Sr6YGa(BO3)6 in R-3, rhombohedral, (3-2-12) surface, terminated by O over O and 2 O, from the bulk band edges by HSE -> ionization potential 7.11 eV
GeSe2 (germanium(IV) selenide) in Fdd2, orthorhombic, (010) surface, terminated by half a plane of Se over Ge, from the bulk band edges by r²SCAN+rVV10 -> ionization potential 6.56 eV
MgMn(CO3)2 in R-3, rhombohedral, (10-14) surface, terminated by O over O and MgMnC2O2, from the bulk band edges by HSE -> ionization potential 7.23 eV
FePO4 (iron(III) phosphate) in Cmcm, orthorhombic, (010) surface, terminated by half a plane of Fe over 2 O, from the bulk band edges by r²SCAN+U -> ionization potential 9.02 eV
RbNaS in P4/nmm, (001) surface, ending in Rb over S, from the bulk band edges by HSE -> ionization potential 3.41 eV
Sr3MnSn2O9 in P-3m1, (10-10) surface, ending in half a plane of O over SrMnO, from the bulk band edges by r²SCAN+U -> ionization potential 6.24 eV
Cu2HgSiSe4 in I-42m, tetragonal, (101) surface, terminated by half a plane of Hg over Se, from the bulk band edges by r²SCAN -> ionization potential 4.81 eV
Tl6SCl4 in P4/mnc, tetragonal, (101) surface, terminated by Cl over Tl, from the bulk band edges by r²SCAN+rVV10 -> ionization potential 4.94 eV
double perovskite LiLa2IrO6, (011) surface, terminated by O over La, from the bulk band edges by r²SCAN -> ionization potential 4.07 eV
Si2BP in I-42d, tetragonal, (101) surface, terminated by Si over P, from the bulk band edges by HSE -> ionization potential 5.07 eV
ordered In0.875Al0.125Sb in F-43m, cubic, (110) surface, terminated by In4Sb4 over In3AlSb4, from the bulk band edges by r²SCAN+rVV10 -> ionization potential 4.74 eV
Sr2CoMoO6 in P-1, (10-1) surface, ending in half a plane of Co over SrO2, from the bulk band edges by r²SCAN+U -> ionization potential 4.59 eV